| Formula | Case | Functional | Remark | Result |
|---|---|---|---|---|
| perovskite compound PbTiO3 | (111) film at -2% biaxial strain, space group P1, pseudocubic axes a ≤ b ≤ c, single domain at 0 K and fixed strain | DFT (PBEsol) | the same calculation in r2SCAN+rVV10 missed its lab check; functionals give different space groups; the cell is polar, so this may be a frozen ferroelectric's response | average static dielectric constant 185; total (electronic + ionic) out-of-plane dielectric constant 94.2; static relative permittivity along the a axis 288; b-axis static k value 151; static εr along c 116 |
| reaction Mo((CH3)3CN)2Cl2* → Mo(CH3C(CH2)(CH3)N)((CH3)3CN)Cl2* + H* on Mo(110) precovered with 11.4 H per nm² | lateral cell area: 1.75 nm² | harmonic transition-state theory on optB88-vdW//rev-vdW-DF2 | the same calculation in rev-vdW-DF2 missed its lab check on clean surfaces' barriers; may be too fast, as any rise to the separated fragments isn't counted | log10 kf(200 °C) in s⁻¹ 5.1; log10 kf(300 °C) in s⁻¹ 6.4; log10 kf(400 °C) in s⁻¹ 7.4; log10 of the unblocked reaction probability per gas-surface encounter at 300 °C (no blocking by the layer) 0.0 |
| clean amorphous Al2O3 surface | F atom (in F5W; bonded to W, and to Al of the surface; F-W 2.12 Å, F-surface Al 1.78 Å) of reacted WF6 (split into F5W (on Al and O) and F (on Al)), θ = 0.90 nm⁻² | HSE06 ΔSCF on r²SCAN+rVV10 geometries | not checked against measurements; one small patch, and a learned potential made the glass; other products may be lower; less sure, as electrons probably drifted into a level that the hole pulls down | EB(F 1s) − EB(F 1s, F bonded to W in WF6 gas) -0.75 eV |
| SiH2I2 adsorbed on Si-terminated PtSi(011) (axes b < a < c) carrying 6.3 preadsorbed I per nm² | lateral cell area: 1.58 nm² | RPBE//rev-vdW-DF2 | the same calculation in rev-vdW-DF2 missed its lab check on clean surfaces; the surface itself rearranges | adsorption energy (negative values indicate binding) 0.34 eV |